First-principles data

## ordered TiNb0.5Ta0.5Co2Si2 (Pmm2)
HISS results
remark: doubtful: it includes the strain energy of another functional's geometry
energy of mixing from Ti3TaCo4Si4 and Nb3TaCo4Si4 in the Pmm2 structure: 103.1 meV/atom